DFT results

At the r2SCAN+rVV10 level, Ruddlesden-Popper Ba2ZrO4 shows a γ_(001) for the most stable termination of 0.742 J/m².
According to r2SCAN+rVV10, ZnPo [F-43m] has a γ_(001) for the most stable termination of 0.435 J/m².
According to DFT-r2SCAN, C11b tungsten silicide (face: (0 0 1)) has a γ_(001) for the most stable termination of 2.59 J/m².
According to r2SCAN+rVV10, SrSb2 [No. 12] (face: (0 0 1)) has a γ_(001) for the most stable termination of 0.38 J/m² and a work function of the most stable (001) termination of 3.83 eV.